Calculated properties

DFT (PBEsol) run on N/F anion-codoped Pca21 HfO₂, N on 3.12% and F on 3.12% of the anion sublattice, unclamped Hf₃₂O₆₀N₂F₂ supercell, homogeneous polarization inversion that interconverts the polar and nonpolar layers (remark: the same calculation in r2SCAN+rVV10 missed its lab check; another path to the same state is lower; real films switch at far lower fields) finished: intrinsic Ec from the steepest slope of the path (forward) = 17.0 MV/cm, intrinsic switching field from the maximum slope of the energy path, backward = 9.8 MV/cm
hybrid DFT (HSE06) run on zircon-type ZrSiO₄, (V_O + F_O) complex, charge 0, spin 1/2, about Cs symmetry, nucleus: Zr with 7 O at 2.10 to 2.29 Å, 3.01 Å from the atom with the most spin (remark: hardly checked against measurements for such a metal; this charge is never the stable one; much of the isotropic part may be the PAW potential's error; the isotropic part is numerically unsure by about 3 MHz; the orbital term is left out, and may be large; the isotropic part lacks core polarization) finished: ⁹¹Zr principal hyperfine coupling constant of smallest magnitude = -15.4 MHz, ⁹¹Zr principal hyperfine coupling constant of intermediate magnitude = -17.1 MHz, zirconium-91 principal hyperfine coupling (largest in magnitude) = -27.1 MHz
a mean-field microkinetic model on rev-vdW-DF2 (worse than guessing on published processes) run on TiSi₂ growth on silicon-terminated C49-TiSi₂(021) (indexed with a < c < b) by thermal ALD with sequential TiI₄ and SiH₃N(CH₃)₂ pulses, doses: 10 Pa for 2 s then 100 Pa for 10 s, with 5 s purges (remark: this model missed its lab check; some by-products' volatility is assumed; saturation is unsure, as dense layers rebuild the surface; no growth of TiSi2, with solid C favoured; that may be false, as this functional puts deposition too far uphill) finished: net Si gain per ALD cycle at a substrate temperature of 100 °C = 0.00 atoms/nm², net Ti gain per ALD cycle at a substrate temperature of 100 °C = 0.00 atoms/nm², net Si gain per ALD cycle at a substrate temperature of 200 °C = 0.057 atoms/nm², net Ti gain per ALD cycle at a substrate temperature of 200 °C = 0.028 atoms/nm²
DFT (r2SCAN) run on Al replacing Si at a (111) twin boundary in NiSi (MnP-type), 0.88 solute atoms/nm² (remark: not checked against measurements; the solute's site lies off the boundary plane) finished: minimum E_seg with respect to an equivalent bulk NiSi site (negative if bound) = 0.08 eV
DFT (r2SCAN) run on hexagonal La2O3 (P-3m1), Y on La's site next to interstitial O, charge 0, at a 6-fold site of O, C1 symmetry finished: bond length r(O–O) in the defect center = 1.459 Å, total spin moment m_spin = 0 μ_B
hybrid DFT (HSE06) run on YAG (Y3Al5O12) (Ia-3d), interstitial Li, with the pure elements as reservoirs (remark: a lower state may be missing; not checked against measurements) finished: defect formation energy at mid-gap = 0.01 eV, energetically most favorable charge state, Fermi level halfway between VBM and CBM = 1 e, formation energy in the +1 charge state with the Fermi level at the valence band maximum = -3.13 eV, formation energy in the 0 charge state with the Fermi level at the valence band maximum = 2.90 eV
rev-vdW-DF2 run on (101̄0) surface of GaN with one NH₂ group bonded to each outermost gallium and one hydrogen atom to each outermost nitrogen, band of the N-H stretch of hydrogen-bonded NH2 bonded to Ga (one mode per cell) at the reacting site after the step N-H* + SiMe3(NMe2) → N-SiMe3* + HNMe2, supercell cross-section 1.0 nm² (remark: not checked against measurements; the product may have lower forms) finished: surface-normal component of the infrared intensity per cell = 0.2 km/mol
r²SCAN with semicore states run on amorphous Ga₂O₃, O atom (bonded to 3 Ga at 1.87 to 1.95 Å), quenched sample no. 5, free of defects (remark: such values missed their lab check; a learned potential made the glass) finished: ¹⁷O quadrupolar coupling constant C_Q = 5.58 MHz
r²SCAN on HSE06 geometries run on diamond cubic Si, (Niᵢ + Se_Si) complex, charge +1, spin 1/2, about Cs symmetry, nucleus: Si with 3 Si at 2.33 to 2.34 Å and 1 Se at 2.49 Å, with the most spin (remark: probably depends on the cell's size; the isotropic part lacks core polarization) finished: isotropic ²⁹Si hyperfine parameter A_iso = -42.0 MHz, anisotropic ²⁹Si hyperfine constant b (A∥ = a + 2b) = -15.7 MHz
binary-encounter-Bethe (BEB) theory on Hartree-Fock orbitals with an ωB97M-V threshold run on gaseous AlMe(OAc), name: (acetato)(methyl)aluminium (remark: this method missed its lab check) finished: peak electron-impact total ionization cross section (TICS) = 12.5 Å²
r²SCAN+rVV10 run on WCl₅/Ge(100)-(2×1) with OH and H on opposite ends of each dimer and every OH on the same side of the row, molecular adsorbate, areal density 0.78 nm⁻² (remark: not checked against measurements; a bond of the surface opens) finished: adsorption energy (negative if bound) = -2.23 eV
PBEsol on r²SCAN geometries run on Pd₂Si (P6̄2m), lanthanum diffusing by the vacancy mechanism, substitutional on the Pd site, paired with V_Pd (remark: not checked against measurements; the whole cell distorts, so it may depend on the cell's size; activation energies built on it missed their lab check) finished: migration barrier within the (001) plane = 1.57 eV, Em (3D), upper bound = 2.70 eV, highest saddle-point energy for solute jumps, relative to the most stable solute–vacancy pair = 1.39 eV
r²SCAN+rVV10 run on Ru_3 on α-cristobalite SiO₂(101) with 4.9 Cl/nm² (remark: this method missed its lab check; reactions weren't searched for, so a lower one may exist) finished: energy of the surface-bond-breaking configuration relative to the lowest-energy intact configuration = -1.80 eV
hybrid DFT (HSE06) run on rutile TiO₂, Ni_Ti, charge +2, spin 1, about Cs symmetry, nucleus: Ti with 6 O at 1.81 to 2.20 Å, 2.2 Å from the atom with the most spin (remark: hardly checked against measurements for such a metal; a lower, rearranged state exists; the ground state is unsure) finished: smallest-magnitude principal value of the ⁴⁷Ti hyperfine tensor = 2.75 MHz, ⁴⁷Ti principal hyperfine coupling constant (intermediate in magnitude) = 2.88 MHz, principal titanium-47 hyperfine parameter of greatest magnitude = 2.94 MHz, core-polarization (CP) term of the ⁴⁷Ti contact hyperfine interaction = -0.68 MHz
r²SCAN+rVV10 on r²SCAN geometries run on β-Si₃N₄(0001) with 6.0 NH₂/nm² and 6.0 NH/nm², then 5.3 HCl/nm² added, one impact of a neutral 50 eV Ar atom, polar angle 0°, aim 0.1 Å from highest Si, trajectory clearing an H at 4.1 Å above the top by 1.22 Å and an H at 3.1 Å above the top by 0.33 Å, T_slab = 0 K (remark: not checked against measurements; a longer run might end differently; one trajectory, not a mean) finished: lasting energy change of the relaxed slab holding the Ar and whatever left it, at rest, relative to the untouched slab and the free projectile = 1.25 eV
r²SCAN+rVV10//rev-vdW-DF2 run on Ti(CH₃)Cl₃ adsorbate on Al-terminated Al₃Ti(110) bearing 17.1 H atoms nm⁻², cell cross-section 1.4 nm^2 (remark: the same calculation in rev-vdW-DF2 missed its lab check on clean surfaces; the search may have missed a lower arrangement of the layer) finished: adsorption energy E_ads (negative = bound) = -1.09 eV
r²SCAN-D4/SMD//B3LYP-D4 run on OH⁻-mediated Ge–Si bond scission in the SiGe model cluster Ge(SiH₃)(OH)₂-SiH₃ in water, no added explicit waters, c(etchant) = 1 mol dm⁻³, via an associative pathway (remark: this method missed its lab check; the change with temperature is unreliable; with so few waters the barrier may be far off; ωB97M-V's barriers for Ge and SiGe are far above those from measured etch rates) finished: log10 of the pseudo-first-order Eyring rate constant per bond in s⁻¹ at 80 °C and 1 mol/L etchant = 5.7
RPBE//rev-vdW-DF2 run on CHC(O)CHCC adsorbed on Rh(100) (remark: the same calculation in rev-vdW-DF2 missed its lab check) finished: formation energy taking CH₄(g), H₂O(g) and H₂(g) as reference states = 7.81 eV
r²SCAN molecular dynamics run on bare a-InGaZnO₄, one impact of a neutral 35 eV Ar atom, incident along the surface normal, impact point 0.1 Å from the centre of the widest gap among the topmost atoms, path 1.13 Å from O at 1.8 Å below the top and 1.83 Å from Zn at 2.4 Å below the top, substrate at 0 K, depths relative to the highest host atom, positive downward (remark: one trajectory, not a mean; a learned potential made the glass) finished: change in potential energy ΔU at t = 1 fs = -0.02 eV, change in potential energy ΔU at t = 6 fs = 0.13 eV, change in potential energy ΔU at t = 11 fs = 1.34 eV, change in potential energy ΔU at t = 16.3 fs = 5.42 eV, change in potential energy ΔU at t = 22.1 fs = 7.05 eV, change in potential energy ΔU at t = 28.5 fs = 7.89 eV
G₀W₀@r²SCAN + r²SCAN relaxation energies run on tetragonal BaTiO₃ (P4mm), Pd_Ti (remark: the perfect host is probably unstable at 0 K; less sure for a partly filled d or f shell; the host's gap is unsure; not converged with the cell's size; not checked against measurements) finished: (0/-) CTL above the VBM = 1.65 eV
RPBE//r²SCAN+rVV10 run on initially clean NbN(100) with 2.6 nm⁻² of N replaced, each by 3 F, 0.78 nm^2 surface supercell finished: electronic work function = 5.93 eV, work function change relative to the unmodified surface = 2.93 eV
DFT (r2SCAN) run on Al_Ga + F near the interface of amorphous Al₂O₃ on amorphous InGaZnO₄, 6.3 angstroms inside the InGaZnO₄ (amorphous) from interface 1 (remark: one site in one model; not checked against measurements) finished: fluorine binding energy with respect to interstitial F 6.3 Å into amorphous InGaZnO₄ (positive = bound), Fermi level at the valence-band maximum of amorphous InGaZnO₄ = -0.57 eV
r²SCAN ΔSCF on r²SCAN+rVV10 geometries run on Mo(110) with half a monolayer of O adsorbed at three-fold hollows in a (2×1) pattern, F atom (bonded to 2 Mo of the surface) of reacted ClF3 (split into Cl (on Mo) and 3 × F (on Mo)), areal coverage of 0.89 per square nanometer (remark: not checked against measurements; other products may be lower) finished: ΔEB(F 1s) + Φ(adsorbate-free surface), relative to the average over 3 F bonded to Cl in gaseous ClF₃ = -3.95 eV, initial-state part of the F 1s shift (relative to F bonded to Cl in gaseous ClF3, a mean over 3 such atoms, after adding the adsorbate-free surface's work function) = -0.89 eV, final-state (screening) part of the F 1s shift (relative to F bonded to Cl in gaseous ClF3, a mean over 3 such atoms, after adding the adsorbate-free surface's work function) = -3.06 eV
r²SCAN-D4/SMD//B3LYP-D4 run on hydrolysis of the Si–O bond in the SiO₂ cluster model Si(OH)F₂-OSiH₃ by H2O in aqueous solution, associative mechanism, in pure water, 6 extra water molecules treated explicitly (remark: this method missed its lab check; the change with temperature is unreliable) finished: log10 of the pseudo-first-order Eyring rate constant per bond in s⁻¹ at 80 °C in pure water = 7.3, log10 of the pseudo-first-order Eyring rate constant per bond in s⁻¹ at 160 °C in pure water = 6.7